## ZnIn2Sn (space group P4/mmm)
r2SCAN results
reflectance (λ = 450 nm): 91 %
reflectance (λ = 550 nm): 91 %
reflectance (λ = 633 nm): 90 %
reflectance (λ = 650 nm): 91 %

## Pd3Pt2In (space group P21/m)
r2SCAN results
total DOS at the Fermi energy calculated with SOC: 0.81 per eV per atom

## AgRuF5 (space group C2/c)
r2SCAN results
K_0: 24 GPa

## Cr3FeIr12 (space group P4/mmm)
r2SCAN results
shear modulus μ: 201 GPa
Young's modulus of elasticity: 496 GPa
negative ratio of transverse to axial strain: 0.23
ρ: 18.9 g/cm³
incompressibility K: 309 GPa
universal anisotropy factor A_U: 0.34

## indium selenide iodide (space group P3m1)
r²SCAN+rVV10 shifted to the HSE06 gap results
computed optical absorption onset relative to E_g: 0.41 eV
direct optical absorption onset E_onset at 10 μm⁻¹: 2.84 eV
coefficient of direct absorption for 589 nm light: 0.00 per μm
ideal solar conversion efficiency of a 0.5 micron thick PV cell without phonon-assisted absorption: 9.9 %

## Li6CrF12 (space group R-3)
r²SCAN shifted to the HSE06 gap results
computed optical absorption onset relative to E_g: 0.04 eV
direct optical absorption onset E_onset at 10 μm⁻¹: 1.46 eV
coefficient of direct absorption for 589 nm light: 41 per μm
ideal solar conversion efficiency of a 0.5 micron thick PV cell without phonon-assisted absorption: 31.4 %

## CrPSeS3 (space group C2/m)
r²SCAN+rVV10 results
single-crystal elastic constant C11: 113 GPa
single-crystal elastic constant C12: 34.3 GPa
single-crystal elastic constant C13: 10.8 GPa
single-crystal elastic constant C22: 75.9 GPa
single-crystal elastic constant C23: 12.9 GPa
single-crystal elastic constant C33: 28.2 GPa

## Zr2Ni2Ga (space group Immm)
r2SCAN results
nearest-neighbour Ni–Ni distance: 2.37 angstrom
shortest Ni–Ga bond length: 2.42 angstrom
shortest Zr–Ni bond length: 2.71 angstrom

## RbCaGaF6 (space group Imma)
r2SCAN results
atomic volume: 15.5 Å3/atom

## CrTiTe4 (space group P2/m)
r²SCAN+rVV10 results
Cr spin moment magnitude (with SOC): 2.99 μ_B

## AcAgHg (space group P-6m2)
r2SCAN results
orbital-resolved DOS at E_F for Ac 6d (eV⁻¹ per Ac atom): 0.96
orbital-resolved DOS at E_F for Ac 5f (eV⁻¹ per Ac atom): 0.18
orbital-resolved DOS at E_F for Ag 4d (eV⁻¹ per Ag atom): 0.030
orbital-resolved DOS at E_F for Hg 5d (eV⁻¹ per Hg atom): 0.014

## La4Au2N (space group Cmce)
r2SCAN results
unscreened Drude plasma energy: 2.51 eV
unscreened plasma energy (minimum over polarisation directions): 1.30 eV
lowest plasmon energy: 11.49 eV
−ε_1/ε_2 at 633 nm: 0.35
solar absorptance α_s (opaque): 45 %
visible light transmittance of a 10 nm film: 40 %

## Ac2HfN2Se2 (space group I4/mmm)
r²SCAN shifted to the HSE06 gap results
ordinary refractive index at 589 nm: 3.06
n_c(589 nm): 2.88

## PbCuF6 (space group P-1)
r2SCAN results
shortest Cu–F bond length: 1.91 angstrom
shortest Pb–F bond length: 2.04 angstrom

## Ba3Bi2(PO4)4 (space group C2/c)
r2SCAN results
effective mass of electrons: 7.10 m₀

## HfCoZn (space group Cmcm)
r2SCAN results
magnetic moment: 0.00 μB per atom

## Ca2PtZn5 (space group Cmcm)
r2SCAN results
orbital-resolved DOS at E_F for Ca 3d (eV⁻¹ per Ca atom): 0.51
orbital-resolved DOS at E_F for Pt 5d (eV⁻¹ per Pt atom): 0.18
orbital-resolved DOS at E_F for Zn 3d (eV⁻¹ per Zn atom): 0.007

## CoPtGe4 (space group R-3m)
r2SCAN results
reflectance (λ = 450 nm): 49 %
reflectance (λ = 550 nm): 52 %
reflectance (λ = 633 nm): 52 %
reflectance (λ = 650 nm): 52 %

## Ba13Mg2 (space group P-1)
r2SCAN results
density of states at the Fermi level: 0.83 per eV per atom

## Mg3HfNi4 (space group P4/mmm)
r2SCAN results
mean Bader basin volume V_Bader of Mg: 5.6 Å³
mean Bader basin volume V_Bader of Hf: 13.4 Å³
mean Bader basin volume V_Bader of Ni: 21.5 Å³

## Zr2FePt9 (space group P4/mmm)
r2SCAN results
total DOS at the Fermi energy calculated with SOC: 0.35 per eV per atom
cohesive energy with SOC: 5.99 eV per atom

## ordered NiSb1.5As0.5 (space group Pm)
r2SCAN results
⟨q_Bader⟩(Ni): -0.20 e
⟨q_Bader⟩(Sb): 0.22 e
⟨q_Bader⟩(As): -0.26 e

## SrCrP2O7 (space group P21/c)
r²SCAN+U results
Cr NQCC (absolute value): 9.52 MHz
highest Cr NQR frequency: 4.84 MHz

## Sc2TiIn (space group Cmcm)
r2SCAN results
ħω_p: 1.61 eV
v_F,rms: 1.96 ×10⁵ m/s
ρλ: 38.9 ×10⁻¹⁶ Ω m²
smallest intraband plasma frequency: 1.40 eV
largest principal plasma frequency: 1.77 eV
product of bulk resistivity and mean free path (ρ_0λ) along the optimal axis: 31.8 ×10⁻¹⁶ Ω m²